optB88-vdW//rev-vdW-DF2 run on AlH on W(110) (remark: the same calculation in rev-vdW-DF2 missed its lab check) finished: formation energy with respect to solid Al and gas-phase H2 = -1.01 eV
r²SCAN+rVV10 run on EtSH adsorbed on Si(100)-(2×1), with one NH2 and one H on each dimer, and every NH2 on the same side of the row, undissociated, 0.85 molecules/nm² finished: sum of the net atomic Bader charges over the adsorbate = 0.00 e, vacuum-level change caused by the adsorbate = -0.21 eV
B2GP-PLYP-D3(BJ)//ωB97X-D3(BJ) run on gas-phase electron-impact dissociative ionization SiCl(OH) + e⁻ → OH⁺ + SiCl + 2e⁻ (remark: not checked against measurements) finished: thermochemical threshold at 0 K = 18.19 eV
rev-vdW-DF2 run on solid Al(C2H6Te)Br3 (C2H6Te has SMILES C[Te]C), molecular crystal, space group Pbcm, 4 formula units per primitive cell finished: mass density = 3.020 g/cc, smallest of the lattice parameters a, b and c = 6.565 Å, median of the three unit-cell edge lengths = 10.612 Å, maximum cell length = 13.397 Å, lowest zone-centre optical phonon wavenumber = 11 cm⁻¹